According to r²SCAN+D3(BJ)-ATM, a gallium atom occupying a zinc lattice site in Ba-Mg-Zn compound Ba3Mg2Zn (P4/mmm) (substitution level 1/4) has a substitution energy of -0.54 eV.
According to HSE06, a cadmium atom occupying an iron lattice site in tetragonal Fe2B (I4/mcm) (substitution level 1/16) (remark: doubtful: it includes the strain energy of another functional's geometry) has a substitution energy of 2.60 eV.
According to PBEsol, an antimony atom occupying a sulfur lattice site (next to 1 Be and 3 Zn) in BeCdZn2S4 (beryllium cadmium zinc sulfide) (R3m) (substitution level 1/16) has a substitution energy of 3.50 eV.
At the rev-vdW-DF2 level, a lead atom occupying a silver lattice site in 2H-AgAlO2 (substitution level 1/8) (remark: doubtful: it includes the strain energy of another functional's geometry) shows a substitution energy of 0.54 eV.